{"compound": "SnGeSiO6", "space_group": "P312", "method": "rigid-ion Morse (force field)", "compression modulus [GPa]": 246}
{"compound": "orthorhombic TaW2B4", "space_group": "Immm", "method": "SevenNet-l3i5 (machine-learned potential)", "compression modulus [GPa]": 328}
{"compound": "trigonal MgCd2ZnSe4", "space_group": "P3m1", "method": "DFT-PBEsol", "compression modulus [GPa]": 53}
{"compound": "orthorhombic Ca6AuZn5", "space_group": "Cmmm", "method": "DFT-PBEsol", "compression modulus [GPa]": 40}
{"compound": "triclinic Hg2SnGeAs3P", "space_group": "P1", "method": "MACE-MPA-0+D3(BJ) (machine-learned potential)", "compression modulus [GPa]": 50}
{"compound": "monoclinic V2Se3", "space_group": "Cm", "method": "MACE-MPA-0 (machine-learned potential)", "compression modulus [GPa]": 30}
{"compound": "orthorhombic Zr2NbTi3Ge2Si", "space_group": "Amm2", "method": "PET-MAD-S 1.6 (machine-learned potential)", "compression modulus [GPa]": 126}
{"compound": "ZrIrSi", "space_group": "Pnma", "method": "SevenNet-0 (machine-learned potential)", "compression modulus [GPa]": 183}
{"compound": "tetragonal LaRhNiAl2", "space_group": "P4/nmm", "method": "DFT-PBEsol", "compression modulus [GPa]": 111}
{"compound": "monoclinic MgZn2Hg2S3Se2", "space_group": "C2", "method": "PET-OMat-S (machine-learned potential)", "compression modulus [GPa]": 52}
{"compound": "Mg3NiO4", "space_group": "Cmmm", "method": "DFT-r2SCAN", "compression modulus [GPa]": 178}
{"compound": "tetragonal Rh2Pt3", "space_group": "I4/mmm", "method": "DFT-PBEsol", "compression modulus [GPa]": 292}
{"compound": "tetragonal MoFe3Ir12", "space_group": "P4/mmm", "method": "DFT-PBEsol", "remark": "not the ground state", "compression modulus [GPa]": 269}
{"compound": "triclinic Al3InGa6P10", "space_group": "P1", "method": "MACE-MPA-0+D3(BJ) (machine-learned potential)", "compression modulus [GPa]": 88}
{"compound": "monoclinic BaSbP2", "space_group": "C2/m", "method": "MACE-MPA-0 (machine-learned potential)", "compression modulus [GPa]": 32}
{"compound": "TaRh4Al5", "space_group": "P4/mmm", "method": "DFT-PBEsol", "compression modulus [GPa]": 200}